{"formula": "antipolar o-Hf₀.₅Zr₀.₅O₂ (Pbca) with 3.12% Ba cation substitution compensated by 1.56% vacancies on the O sublattice", "case": "clamped to the polar phase's (001) plane at +3% biaxial strain, in its own lowest orientation, one quasi-random Zr16Hf15BaO63 cell", "xc": "HSE06 on r²SCAN+rVV10 geometries", "remark": "not checked against measurements", "energy relative to the polar Pca21 film [meV per formula unit]": -22.1}
{"formula": "gas-phase conversion of GeCl₄ to GeCl₃NHN(CH₃)₂ via protonolysis by (CH₃)₂NNH₂ with release of HCl", "xc": "r²SCAN-D4//ωB97X-D3(BJ)", "remark": "the same calculation in ωB97M-V missed its lab check on activation energies", "activation enthalpy at 298 K (from separated reactants, singlet path) [kJ/mol]": 47.6}
{"formula": "bare (111)-oriented aluminum surface", "case": "ordered monolayer of the carboxylic acid C19H38O2 (R-COOH → RCOO* + ½ H2, R = octadecyl), 3.63 molecules per nm², 1 per cell", "xc": "r²SCAN+rVV10 on rev-vdW-DF2 geometries", "remark": "this kind of calculation missed its lab check; such changes were mostly too negative; a thicker slab binds a little more weakly", "change in work function on coating [eV]": -1.79}
{"formula": "Al₃Pt₂", "sg": "P3̄m1", "case": "unsupported 0.8-nm-thick nanosheet with (101̄0) faces, made, 7 atomic layers, both faces Al-terminated", "xc": "r2SCAN", "remark": "not checked against measurements", "excess energy over the bulk crystal (0 K, surplus atoms referred to Al metal) [eV/atom]": 0.342, "excess energy per nominal surface area (0 K, surplus atoms referred to Al metal) [J/m²]": 1.38}
{"formula": "hydroxylated m-HfO₂(1̄11) (2.3 terminal OH nm⁻², 2.3 bridging OH nm⁻²)", "case": "reaction O-H* + NiCp2 → O-Ni(C5H5)* + CpH (first ligand exchange), 1.31 nm² cell", "xc": "RPBE//r²SCAN+rVV10", "remark": "r2SCAN+rVV10 missed its lab check on barriers; a higher saddle may lie on the way; a spin crossing wasn't calculated; the saddle may be that of another motion", "activation barrier (largest rise from a minimum to a saddle) [eV]": 1.40, "transition-state energy (relative to the separated reactants) [eV]": 1.74, "reverse barrier (largest rise from a minimum to a saddle) [eV]": 0.79, "overall barrier (largest rise from any state to a later one, desorption included) [eV]": 1.74}
{"formula": "acetylacetone (enol) adsorbed on bare α-Al2O3(1-102)", "case": "coverage 0.82 per nm², reacted: split into C5H7O2 (on Al) and H (on O), 1 O-H bond opened", "xc": "r²SCAN+rVV10", "remark": "other products may be lower", "reactive adsorption energy from the gas (negative if exothermic) [eV]": -3.03}
{"formula": "TiZrPb₂O₆", "sg": "R3m", "case": "Zr-site Cd", "xc": "HSE06", "remark": "this charge state isn't settled", "distance from the Cd atom to its nearest neighbour, O (charge +2) [Å]": 2.11, "displacement of the Cd atom from the lattice site (charge +2) [Å]": 0.17, "distance from the Cd atom to its nearest neighbour, O (charge -2) [Å]": 2.14, "displacement of the Cd atom from the lattice site (charge -2) [Å]": 0.12}
{"formula": "hydroxylated α-cristobalite SiO₂(101) (single silanols, 4.9 OH/nm²)", "case": "F atom (in a molecule with no bond to the surface; bonded to I; F-I 1.89 Å; one of 4 alike) of intact adsorbed IF5, coverage 0.61 per nm²", "xc": "r²SCAN+rVV10", "height above the adsorbate-free surface's top heavy atom [Å]": 1.5}
{"formula": "4H-SiC", "sg": "P63mc", "case": "Ti on Si's site next to a vacancy of Si, on the hexagonal site of Si and the quasi-cubic site of Si, net spin 3 μB at charge -1 and 2 μB at charge -2", "xc": "r2SCAN", "remark": "the same atoms are lower as another defect; the spin is unsure; this method missed its lab check", "transition level above valence band (-1/-2) [eV]": 1.76, "transition level below conduction band (-1/-2) [eV]": 0.85}
{"formula": "MoCl₅* → MoCl₄* + Cl* on tetragonal MoSi₂(112), Si-terminated, 6.5 CH₃ nm⁻² precoverage", "case": "1.24 nm² cell", "xc": "harmonic transition-state theory on RPBE//rev-vdW-DF2", "remark": "the layer has a lower arrangement that the search missed; the surface itself rearranges; may include a further rebuilding of the surface; any barrier to entering the layer is left out; may be too fast, as any rise to the separated fragments isn't counted", "log10 of the reaction probability per collision from the gas (300 °C, if the layer doesn't block it)": -9.6}
{"formula": "protonolysis reaction Ga(C₂H₅)₃ + CH₃C(O)OH → Ga(CH₃C(O)O)(C₂H₅)₂ + C₂H₆ in the gas phase", "xc": "PW6B95-D3(BJ)//ωB97X-D3(BJ)", "remark": "the same calculation in ωB97M-V missed its lab check on activation energies", "activation enthalpy at 298 K (from separated reactants, singlet path) [kJ/mol]": -35.0}
{"formula": "second intermediate in the aqueous cleavage of the Si-N bond of Si(OSiH3)(NH2)2-NHSiH3 (a cluster model of silicon oxynitride) by H3PO4 with H3O⁺", "case": "3 further explicit waters, etchant at 1 mol/L, its parts already together, associative path; at this point: adduct", "xc": "B3LYP-D4/C-PCM", "Si-N distance (bond to the leaving group) [Å]": 1.767}
{"formula": "otherwise clean InP(111)A 2×2 surface", "case": "reaction CH3* → CH3(g) (desorption of a radical) at a surface In atom, a neighbouring P bears nothing, 1.80 nm² cell", "xc": "rev-vdW-DF2//r²SCAN+rVV10", "remark": "not checked against measurements", "desorption energy [eV]": 1.17}
{"formula": "C", "sg": "Fd3̄m", "case": "complex formed by substitutional B and substitutional Ge, charge 0, spin 1/2, about C3v symmetry, nucleus: B with 3 C at 1.54 Å and 1 Ge at 1.86 Å, part of the defect and with the most spin", "xc": "HSE06", "remark": "in a test radical the isotropic part was over 25% off the all-electron value", "isotropic ¹¹B hyperfine coupling a [MHz]": 31.7, "axial ¹¹B hyperfine coupling b (A∥ = a + 2b) [MHz]": 26.1}
{"formula": "W₅Si₃", "sg": "I4/mcm", "case": "W5Si3-type structure, in shear on (010) along [001], other stresses relaxed", "xc": "r2SCAN", "strain energy (at 21% shear strain) [meV/atom]": 198.7, "strain energy (at 22.6% shear strain) [meV/atom]": 223.8, "strain energy (at 24.5% shear strain) [meV/atom]": 253.3, "strain energy (at 28% shear strain) [meV/atom]": 306.9}
{"formula": "a (001) superlattice of perovskite BaTiO3 and BaZrO3", "case": "1 and 1 cation planes in turn, stress-free, space group Amm2, pseudocubic axes a ≤ b", "xc": "r²SCAN+rVV10", "remark": "not checked against measurements", "mean polar displacement of Ti along a [Å]": 0.173, "mean polar displacement of Ti along b [Å]": 0.173, "mean polar displacement of Ti along c [Å]": 0.000}
{"formula": "near-interface As_Si in the SiO₂/Si₃N₄ system", "case": "1.1 Å into the amorphous SiO2 from interface 2, at a site bonded to 1 N + 3 O", "xc": "TASK", "remark": "one site in one model; the same calculation in HSE06 missed its lab check", "effective correlation energy U (charge 0) [eV]": 0.32}
{"formula": "diffusion of the pair of substitutional Si and a vacancy on Rh sites along the Σ5 (310)[001] symmetric tilt grain boundary in CsCl-type RhAl", "xc": "PBEsol", "remark": "not checked against measurements", "segregation energy from the same defect in bulk RhAl (negative if bound) [eV]": -2.47}
{"formula": "SiH₃CH₃* → CH₃* + SiH₃* on the (100) face of CoSi, Co/Si-terminated, with 1.3 iPr-amd nm⁻² preadsorbed", "case": "1.56 nm² cell, iPr-amd: N,N'-diisopropylacetamidinate", "xc": "RPBE//rev-vdW-DF2", "remark": "the barrier may be too high, as the path starts above the reactants' lowest state; the clean surface was searched harder than the layer; the clean surface's cell may differ in width; the clean surface's value is doubtful", "energy of the transition state less that on the clean surface, both relative to the gas [eV]": 0.65}
{"formula": "amorphous gallium-zinc oxide (1:2 Ga:Zn)", "case": "12 non-hydroxyl O atoms (those within 4 Å of the defect) at interstitial H (charge +1; as a hydroxyl; nearest metals Ga at 2.5 Å, Zn at 2.5 Å, Zn at 2.8 Å, Ga at 3.0 Å and Zn at 3.3 Å)", "xc": "r2SCAN", "remark": "not checked against measurements; a learned potential made the glass; includes a lasting rearrangement of the glass; without the cell's charged background, about 0.2 eV higher per unit of positive charge", "mean initial-state O 1s binding-energy shift (relative to the same atoms without the defect) [eV]": 0.11}
{"formula": "baddeleyite (ZrO₂)", "case": "O-site S, charge +2, at a 3-fold site of O, C1 symmetry, atom: the defect's S, with 1 O and 3 Zr as neighbours", "xc": "PBEsol at r²SCAN's lattice", "single-atom (Einstein) wavenumber (stiffest axis, with all other atoms held) [cm-1]": 448}
{"formula": "amorphous 1:3:2 indium-gallium-zinc oxide", "case": "O atom (neighbours Zn at 1.93 Å (which has 5 O), Ga at 1.94 Å (3 O), Zn at 2.10 Å (4 O), Zn at 2.10 Å (4 O); 3.27 Å from the defect) at an O vacancy (charge 0; the missing O was bonded to 2 Ga and 2 Zn; nearest metals Zn at 1.5 Å, Ga at 1.5 Å, Zn at 2.3 Å, Ga at 2.3 Å and Ga at 3.5 Å)", "xc": "r2SCAN", "remark": "such values missed their lab check; a learned potential made the glass", "quadrupole coupling C_Q of ¹⁷O [MHz]": 2.88, "field-gradient asymmetry η": 0.60}
{"formula": "reaction Ni(Me-amd)2* → Ni(CH3NC(CH3)NCH2)(Me-amd)* + H* on Ni/Si-terminated NiSi(111) precovered with 3.9 CH3 per nm²", "case": "1.54 nm² cell, Me-amd: N,N'-dimethylacetamidinate", "xc": "r²SCAN+rVV10//rev-vdW-DF2", "remark": "the same calculation in rev-vdW-DF2 missed its lab check on clean surfaces' barriers; the layer rearranges into a higher form than its reference, and a lower one may exist", "activation barrier from the adsorbed reactant [eV]": 0.85, "energy of the transition state relative to the gas-phase reactant [eV]": -2.67, "energy of the transition state less that on the clean surface, both relative to the gas [eV]": 1.19}
{"formula": "gas-phase dissociation Mn(EtCp)(OH) → Mn(EtCp) + OH", "xc": "r²SCAN-D4//ωB97X-D3(BJ)", "remark": "not checked against measurements", "bond dissociation energy at 0 K [eV]": 4.05}